First-principles data

## Ti8CdB14Sb [P3m1, No. 156]
r²SCAN results
magnetization M: 0.0 Bohr magnetons per atom

## PbAu8In7Se16 [P-4]
r²SCAN results
magnetization M: 0.0 Bohr magnetons per atom

## Ga8Ti7RuO28 [P1, No. 1]
HSE results
magnetization M: 0.0 Bohr magnetons per atom

## LaCo4Si3P9 [R3, No. 146]
r²SCAN+rVV10 results
magnetization M: 0.0 Bohr magnetons per atom